compound & symmetry & theory & electron effective mass m* [m₀] \\
\hline
tetragonal MgCuAgTiS4 & I-4 & AM05 & 0.93 \\